Computed values

crystal, space group, functional, result
Na2U3Se8, C2/m, r2SCAN+rVV10, EFG V_zz (Na) 0.42 ×10²¹ V/m²; Na-site field-gradient asymmetry parameter 0.88; Na quadrupolar coupling constant C_Q (absolute value) 1.07 MHz; max. NQR freq. (Na) 0.597 MHz
CaSc3S4, "Cmmm, orthorhombic", r²SCAN, g(E_F) 0.48 per eV per atom
MgPdZn3, "P21/m, monoclinic", r²SCAN, modulus of rigidity 36.0 GPa; modulus of elasticity in tension 94.6 GPa; transverse contraction ratio 0.31; density ρ 6.90 g/cc; inverse volume compressibility 85.0 GPa; Ranganathan–Ostoja-Starzewski anisotropy index 0.72
K2Al2O3F2, C2/m, r²SCAN, ⟨q_Bader⟩(K) 0.88 e; ⟨q_Bader⟩(Al) 2.57 e; ⟨q_Bader⟩(O) -1.70 e; ⟨q_Bader⟩(F) -0.90 e